Computed values

1. Ag3AlGa2O6 [C2/m], -1% axial strain in the [001] direction: PBEsol strain energy 0.630 meV/atom, uniaxial stress σ (positive in tension) -1.723 GPa
2. face-centered cubic Au, +3% axial strain in the [001] direction: PET-MAD-S 1.6 (machine-learned potential) strain energy 2.767 meV/atom, uniaxial stress σ (positive in tension) 1.653 GPa